Calculated properties

Formula & Space group & Case & Theory & Remark & Result \\
\hline
the reaction Al(CH3)3* → Al(CH3)2* + CH3* on Al/Ni-terminated NiAl(110) precovered with 1.2 iPr-amd per nm² & - & 1.64 nm² cell, iPr-amd: N,N'-diisopropylacetamidinate & r2SCAN+rVV10//rev-vdW-DF2 & the same calculation in rev-vdW-DF2 missed its lab check on clean surfaces' barriers; the saddle has no imaginary mode on a rigid slab & transition-state energy relative to the separately adsorbed products 0.39 eV \\
a parallel bilayer of GaS sliding from AbbA BccB to AbbA CaaC stacking & - & at +2% biaxial strain, sites lettered from the bottom, anions in capitals & r2SCAN+rVV10 & not checked against measurements & monolayer (1L) 2D stiffness C11 84.3 N/m; monolayer (1L) 2D stiffness C12 17.8 N/m \\
rutile SnO$_2$ & - & As at the O position, q = +5, As displaced from the lattice site on relaxation, similar to a vacancy–interstitial complex & r²SCAN & its structure depends on the supercell's size & arsenic–oxygen separation (2 closest O atoms neighbouring As or its initial position) 1.79 Å; spring constant for stretching between arsenic and each of the 2 closest oxygen atoms adjacent to it or to its initial position 15.8 eV/Å²; d(As–O) for the 3rd closest O neighboring As or its starting site 1.85 Å; As–O stretching force constant for the 3rd nearest O among the neighbors of As and of its initial site 11.4 eV/Å²; arsenic–tin separation (2 closest Sn atoms neighbouring As or its initial position) 3.23 Å; spring constant for stretching between arsenic and each of the 2 closest tin atoms adjacent to it or to its initial position 2.4 eV/Å² \\
amorphous InGaZnO_x (In/Ga/Zn molar ratio 1/4/1) & - & O atom (neighbours Ga at 1.90 Å (which has 4 O), Ga at 1.93 Å (5 O), Ga at 2.01 Å (5 O), Zn at 2.05 Å (4 O); 2.34 Å from the defect) at an O vacancy (charge 0; the missing O was bonded to 1 In, 1 Ga and 2 Zn; nearest metals Zn at 1.7 Å, In at 1.7 Å, Zn at 1.8 Å, Ga at 2.4 Å and Ga at 3.6 Å) & r2SCAN with half a core hole & such values missed their lab check; a learned potential made the glass & E$_{onset}$(with defect) − E$_{onset}$(without defect) for the same atom's O K-edge absorption -0.52 eV; O K-edge XAS centroid shift vs. the same atom in the defect-free structure -0.33 eV \\
cubic GaAs & - & pair made of Be at the Ga position and a missing Ga atom, spin magnetic moments of 2 and 1 μB in charge states -2 and -3, respectively & DD-r2SCAN & the pair isn't bound at some charges; from an extrapolated curve; such values missed their lab check & Franck–Condon energy E$_{FC}$ in final charge state -2, from the ground-state geometry of initial charge state -3 0.12 eV; S (q = -2, from the q = -3 geometry) 11 \\
initially bare TiN(100) surface with N replaced by 3 Cl (2.8 per nm²) & - & recoil ejection of TiCl4 from the surface, 8.415 eV outward normal kick, whole TiCl$_4$ moiety with shared ligands, anchored by 1 Ti-N and 4 Cl-Ti bonds, Ti 0.48 Å below the highest atom, 0.71 nm² cell, 0 K, 1 trajectory & r2SCAN molecular dynamics & - & largest substrate-atom displacement u$_{max}$ at the instant the emitted TiCl$_4$ gets clear 1.50 Å \\
Al(CH$_3$)$_2$Cl on the CH$_3$CH(CH$_3$)O-modified Al$_3$Ti(110) slab (aluminum termination, initial CH$_3$CH(CH$_3$)O surface density 3.6 per nm²) & - & periodic surface cell of 1.4 square nanometres & rev-vdW-DF2 & this method missed its lab check on clean surfaces; the layer rearranges into a higher form than its reference, and a lower one may exist; an adsorbed state may be short-lived; an adsorbate has partly split; it binds differently on the clean surface & ΔΔE_ads vs. clean surface (positive = weaker binding) 0.11 eV \\
zircon-type HfSiO$_4$ & - & pair made of B at the Si position and a missing O atom, charge 0, spin 1/2, about Cs symmetry, nucleus: B with 3 O at 1.39 Å, part of the defect, 4.13 Å from the atom with the most spin & r2SCAN on HSE06 geometries & in a test radical the isotropic part was over 25% off the all-electron value & ¹¹B isotropic HFCC -0.51 MHz; ¹¹B anisotropic hyperfine constant b (A∥ = a + 2b) 1.18 MHz \\
polar orthorhombic (Pca21) HfO$_2$ with Y on 12.5% of the cation sites and Mo on 6.25% of the cation sites & - & zero stress, one Hf$_{26}$Y$_4$Mo$_2$O$_{64}$ special quasirandom structure (SQS) & r2SCAN+rVV10 & - & Bader charge of Y (average) 2.25 e; Bader charge of Hf (average) 2.73 e; Bader charge of Mo (average) 2.84 e; Bader charge of O (average) -1.34 e \\
aqueous-phase [Ce(C$_8$H$_4$O$_4$)(H$_2$O)$_8$]+ & - & tricapped trigonal prismatic, doublet, ligand bound by 1 carboxyl O; ligand, in any protonation state: phthalate & B3LYP-D4/C-PCM with 12 explicit outer waters & - & average bond distance between Ce and the carboxyl O of the ligand 2.470 Å; ⟨r(Ce–OH2)⟩ 2.637 Å; H-bond count with outer waters (solute as donor) 11; total number of HBs accepted from the outer solvating waters 8 \\
a single Mn adatom on Pt(100) & - & - & RPBE & the same calculation in r2SCAN+rVV10 missed its lab check on metal adatoms & E$_{ads}$ (vs. isolated atom, negative = bound) -4.199 eV \\
initially adsorbate-free p(2×2) asymmetric-dimer Si(100) slab with Cl added at an areal density of 10.2 nm⁻² & - & one impact of a neutral 25 eV Kr atom, incident along the surface normal, aim point 0.1 Å from the topmost Si, trajectory 1.85 Å from Cl (1.0 Å above the top) and 0.10 Å from a top Si, T = 0 K & r2SCAN molecular dynamics & not checked against measurements; one trajectory, not a mean & Kr kinetic energy after reflection 0.90 eV; energy ratio E$_1$/E$_0$ of the scattered Kr projectile 3.6 %; final polar angle of the scattered Kr atom relative to the surface normal 38 °; scattering angle θ of reflected krypton (from the direction of incidence) 142 °; kinetic energy of the SiCl2 ejected from the front 0.95 eV; exit angle of the SiCl2 ejected from the front (from the normal) 11 degrees \\
bixbyite In$_2$O$_3$ & Ia-3, cubic & pair made of W at the In position and a missing In atom, charge +1, spin 1/2, on the In site with 6 O at a mean 2.18 Å and the In site with 6 O at a mean 2.19 Å, about C1 symmetry, nucleus: In with 6 O at 2.13 to 2.22 Å, 4.15 Å from the atom with the most spin & PBEsol on HSE06 geometries & this charge is never the stable one & indium-115 quadrupole coupling constant eQV_zz/h 159 MHz; integrated spin magnetization in the atom's Voronoi volume 0.001 electrons \\
amorphous InGaZnO_x (In/Ga/Zn molar ratio 1/1/4) & - & O atom (bonded to 1 In and 3 Zn at 1.96 to 2.19 Å), defect-free, melt-quenched sample 5 & HSE06 on r2SCAN geometries & such values missed their lab check; a learned potential made the glass & ¹⁷O quadrupole coupling C_Q (eQV_zz/h) -2.08 MHz \\
cubic Rh & Fm-3m, cubic & interstitial-interstitial C–N complex, 108-atom host supercell & RPBE on rescaled r2SCAN geometries & not checked against measurements & binding energy E$_b$ in the most energetically favorable arrangement identified (positive values indicate attraction) -0.017 eV \\
cleavage of the Si–O bond by HF in water for the Si(OH)$_2$F-OSi(OH)$_3$ cluster model of SiO$_2$ & - & 6 extra explicit H2O, [etchant] = 1 M, associative pathway & B3LYP-D4/C-PCM & this method missed its lab check & increase in Gibbs energy at 25 °C across the pair of points setting the barrier in ωB97M-V 30.8 kJ mol⁻¹ \\
amorphous Si$_2$N$_2$O with 1.7 × 10¹⁴ NH$_2$/cm², 3.4 × 10¹⁴ OH/cm² and 3.4 × 10¹⁴ NH/cm² & - & etch step (*N)(*O)2Si(NH2) + HF(g) → (*N)(*O)2SiF + NH3(g) (HF replacing NH2), at the silicon atom that originally has 1.63 and 1.64 Å Si-O bonds and 1.71 and 1.72 Å Si-N bonds, losing the 1.71 Å bond, 1.18 nm² per cell & r2SCAN+rVV10 & one patch of a glass that a learned potential made; one site of one small amorphous model; the surface is metastable, as it has a lower form & ZPE(TS) − ZPE(adsorbed reactant) 0.05 eV; zero-point energy correction to the TS energy with respect to the isolated reactants 0.14 eV; ΔE$_{ZPE}$ of adsorption into the pre-reaction state 0.09 eV \\
polar orthorhombic (Pca21) Hf$_{0.5}$Zr$_{0.5}$O$_2$ with Ga on 3.12% of the cation sites and P on 3.12% of the cation sites & - & fully relaxed, one Hf$_{15}$Zr$_{15}$GaPO$_{64}$ SQS, uniform shift-across (SA) switching path through Pbcm, O passing through the cation planes & r2SCAN+rVV10 & - & V$_{TS}$ per cation 32.68 Å^3; calculated band gap (at the transition state) 4.2 eV \\
the reaction Si2Cl6* → 2 SiCl3* on Co/Si-terminated CoSi(100) precovered with 2.6 CH2CHCH2 per nm² & - & 1.17 nm² cell & harmonic transition-state theory on optB88-vdW//rev-vdW-DF2 & the same calculation in rev-vdW-DF2 missed its lab check on clean surfaces' barriers; it may split as it lands; may be too fast, as any rise to the separated fragments isn't counted & log10(k$_1$/s⁻¹), forward step, T = 200 °C -2.5; log10(k$_1$/s⁻¹), forward step, T = 300 °C 0.2; log10(k$_1$/s⁻¹), forward step, T = 400 °C 2.1 \\
a bilayer of HfSSe (S-Hf-Se from the bottom) on SnS2 sliding from AbC AbC to AbC BcA stacking & - & sites lettered from the bottom, anions in capitals, strained to a common lattice & rev-vdW-DF2 & not checked against measurements & unit-cell parameter 3.675 Å; change in the electrostatic potential step (top vacuum minus bottom vacuum) 7.8 mV; 2D switchable OOP polarization (half the absolute change in dipole moment per area) 0.035 pC/m \\
the aqueous conversion of [CeF3(H2O)4] (pentagonal bipyramidal, doublet) to [CeF3(H2O)4] (capped trigonal prismatic, doublet) & - & - & ωB97M-V/SMD//B3LYP-D4 with 12 explicit outer waters and a learned potential's vibrations & not checked against measurements; unsure by about 10 kJ/mol & standard ΔG at 25 °C 12.0 kJ mol⁻¹ \\
H$_2$SO$_5$-induced Ge–Ge bond oxidation in a Ge(GeH$_3$)$_2$(OH)-GeH$_3$ cluster modeling elemental Ge under aqueous conditions & - & +3 explicit H2O, [preassociated etchant] = 1 M, one-step oxidation & PBE0-D3(BJ)/SMD//B3LYP-D4 & this method missed its lab check; the change with temperature is unreliable; B3LYP-D4 and ωB97M-V disagree, so the saddle may be misplaced; ωB97M-V's barriers for Ge and SiGe are far above those from measured etch rates & log10(k$_{Eyring}$/s⁻¹) per bond at 80 °C with 1 mol/L pre-associated etchant -1.1; log10(k$_{Eyring}$/s⁻¹) per bond at 130 °C with 1 mol/L pre-associated etchant -0.6 \\
Ir(111) (clean surface) & - & ordered monolayer of the thiol C11H24S (R-SH → RS* + ½ H2, R = undecyl), Γ = 4.49 molecules nm⁻², 2/cell & rev-vdW-DF2 & this kind of calculation missed its lab check; such tilts were far too large & mean tilt angle θ of the tails relative to the surface normal 37.5 ° \\
cubic CdS & F-43m, cubic & Re at the Cd position & HSE & spin-orbit coupling matters here, and is left out; less sure for a partly filled d or f shell & (2+/3+) charge transition level above the VBM 0.51 eV; (2+/3+) charge transition level below the CBM 1.59 eV; (+/2+) charge transition level above the VBM 1.01 eV; (+/2+) charge transition level below the CBM 1.09 eV; (0/+) charge transition level above the VBM 1.98 eV; (0/+) charge transition level below the CBM 0.13 eV \\